DFT results

Calculations on Cu5Y6 (space group Immm) with r2SCAN yield an interband part of Im ε(ω) at a photon energy of 0.5 eV of 102, an interband part of Im ε(ω) at a photon energy of 0.75 eV of 52, an interband part of Im ε(ω) at a photon energy of 1 eV of 30, an interband part of Im ε(ω) at a photon energy of 1.25 eV of 19, an interband part of Im ε(ω) at a photon energy of 1.5 eV of 12 and an interband part of Im ε(ω) at a photon energy of 2 eV of 8.2.

With r2SCAN+rVV10, we obtain for Au4Ba3P2 (space group C2/m) an interband part of Im ε(ω) at a photon energy of 3 eV of 7.7 and an interband part of Im ε(ω) at a photon energy of 5 eV of 7.6.

Calculations on Pt4Pd4Ta (space group I4/mmm) with r2SCAN yield an interband part of Im ε(ω) at a photon energy of 3 eV of 22 and an interband part of Im ε(ω) at a photon energy of 5 eV of 6.1.

Calculations on LuMgAu2 (space group Fm-3m) with r2SCAN yield an interband part of Im ε(ω) at a photon energy of 3 eV of 4.1 and an interband part of Im ε(ω) at a photon energy of 5 eV of 5.1.

Calculations on Al2Ta3C (space group P4132) with r2SCAN yield an interband part of Im ε(ω) at a photon energy of 0.5 eV of 102, an interband part of Im ε(ω) at a photon energy of 0.75 eV of 30, an interband part of Im ε(ω) at a photon energy of 1 eV of 29, an interband part of Im ε(ω) at a photon energy of 1.25 eV of 24, an interband part of Im ε(ω) at a photon energy of 1.5 eV of 27 and an interband part of Im ε(ω) at a photon energy of 2 eV of 25.

With r2SCAN, we obtain for TiRhPdZn (space group F-43m) an interband part of Im ε(ω) at a photon energy of 3 eV of 21 and an interband part of Im ε(ω) at a photon energy of 5 eV of 8.0.

Calculations on niobium diantimonide (space group C2/m) with r2SCAN yield an interband part of Im ε(ω) at a photon energy of 0.5 eV of 24, an interband part of Im ε(ω) at a photon energy of 0.75 eV of 19, an interband part of Im ε(ω) at a photon energy of 1 eV of 16, an interband part of Im ε(ω) at a photon energy of 1.25 eV of 15, an interband part of Im ε(ω) at a photon energy of 1.5 eV of 16 and an interband part of Im ε(ω) at a photon energy of 2 eV of 19.

With r2SCAN, we obtain for In2Ti (space group P4/mmm) an interband part of Im ε(ω) at a photon energy of 3 eV of 17 and an interband part of Im ε(ω) at a photon energy of 5 eV of 6.6.

Calculations on Ag2YCa2 (space group P4/mbm) with r2SCAN yield an interband part of Im ε(ω) at a photon energy of 3 eV of 3.6 and an interband part of Im ε(ω) at a photon energy of 5 eV of 3.2.

With r2SCAN, we obtain for ZnMgCa (space group Cmcm) an interband part of Im ε(ω) at a photon energy of 0.5 eV of 60, an interband part of Im ε(ω) at a photon energy of 0.75 eV of 39, an interband part of Im ε(ω) at a photon energy of 1 eV of 33, an interband part of Im ε(ω) at a photon energy of 1.25 eV of 27, an interband part of Im ε(ω) at a photon energy of 1.5 eV of 20 and an interband part of Im ε(ω) at a photon energy of 2 eV of 11.

With r2SCAN, we obtain for InMg2Ca (space group Pmmn) an interband part of Im ε(ω) at a photon energy of 3 eV of 9.0 and an interband part of Im ε(ω) at a photon energy of 5 eV of 3.1.

Calculations on ordered Sr0.5Ca0.5Rh2 (space group F-43m) with r2SCAN yield an interband part of Im ε(ω) at a photon energy of 3 eV of 9.2 and an interband part of Im ε(ω) at a photon energy of 5 eV of 5.3.

Calculations on GaZn3Au4La2 (space group P-4m2) with r2SCAN yield an interband part of Im ε(ω) at a photon energy of 0.5 eV of 102, an interband part of Im ε(ω) at a photon energy of 0.75 eV of 65, an interband part of Im ε(ω) at a photon energy of 1 eV of 49, an interband part of Im ε(ω) at a photon energy of 1.25 eV of 28, an interband part of Im ε(ω) at a photon energy of 1.5 eV of 24 and an interband part of Im ε(ω) at a photon energy of 2 eV of 14.

With r2SCAN, we obtain for CuPt14Ge (space group Cmmm) an interband part of Im ε(ω) at a photon energy of 3 eV of 11 and an interband part of Im ε(ω) at a photon energy of 5 eV of 5.9.

With r2SCAN, we obtain for SnPt2Y2 (space group Cmmm) an interband part of Im ε(ω) at a photon energy of 0.5 eV of 36, an interband part of Im ε(ω) at a photon energy of 0.75 eV of 24, an interband part of Im ε(ω) at a photon energy of 1 eV of 25, an interband part of Im ε(ω) at a photon energy of 1.25 eV of 19, an interband part of Im ε(ω) at a photon energy of 1.5 eV of 15 and an interband part of Im ε(ω) at a photon energy of 2 eV of 17.

Calculations on Ag2EuSi2 (space group I4/mmm) with r2SCAN yield an interband part of Im ε(ω) at a photon energy of 3 eV of 9.8 and an interband part of Im ε(ω) at a photon energy of 5 eV of 8.6.